Computed values

Compound  Case  Theory  Remark  μ_Mn (Hirshfeld) [μB]  M_tot [μB]
one Mn atom on free-standing pristine monolayer WSe2 in the 1H phase, under 2% biaxial tension  at its adsorption site  r²SCAN+rVV10  the spin state depends on the k-mesh  5.38  5